HSE predicts that the (110) face of RhCo (No. 141) (t_film = 5.1 Å) (remark: doubtful: it includes the strain energy of another functional's geometry) has a specific surface energy of 2.0 J/m².
r2SCAN+D3(BJ)-ATM gives the (100) surface of K2AgVSe4 (Fddd) (7.3 Å film) (remark: doubtful: it includes the strain energy of another functional's geometry) a specific surface energy of 0.8 J/m².
HSE12 predicts that the (100) face of CaAuIn (No. 62) (t_film = 3.6 Å) (remark: doubtful: it includes the strain energy of another functional's geometry) has a specific surface energy of 0.8 J/m².
r2SCAN+D3(BJ)-ATM predicts that the (110) face of HfV2P (No. 63) (t_film = 12.6 Å) (remark: doubtful: it includes the strain energy of another functional's geometry) has a specific surface energy of 3.1 J/m².